Simulation summary

GaSiO3 [I4_1/a] | the study of doping limits (r2SCAN, against HSE06's band edges) | p-type doping limit above the valence-band top: 2.58 eV | n-type doping limit below the conduction-band bottom: 1.72 eV
Ag2S3 [Fdd2] | the study of doping limits (r2SCAN, against HSE06's band edges) | p-type doping limit above the valence-band top: -0.44 eV
Y3ScO6 [R-3] | the study of doping limits (r2SCAN, against HSE06's band edges) | p-type doping limit above the valence-band top: 0.77 eV
ZnGaON [Pmc2_1] | the study of doping limits (r2SCAN, against HSE06's band edges) | p-type doping limit above the valence-band top: 2.06 eV | n-type doping limit below the conduction-band bottom: -0.32 eV